LAK with a full core hole on r²SCAN geometries run on a-In-Zn-O (cation ratio In:Zn = 1:2), O atom (of a hydroxyl; neighbours Zn at 1.92 Å (which has 4 O), Zn at 2.02 Å (4 O), In at 2.34 Å (6 O); H at 1.031 Å; 1.03 Å from the defect) at interstitial H (charge +1; as a hydroxyl; nearest metals Zn at 2.3 Å, Zn at 2.4 Å, Zn at 2.5 Å, In at 2.6 Å and Zn at 2.7 Å) (remark: such values missed their lab check; a learned potential made the glass; includes a lasting rearrangement of the glass) finished: O K-edge absorption onset shift relative to the same atom without the defect = 1.67 eV, O K-edge XAS centroid shift vs. the same atom in the defect-free structure = 1.21 eV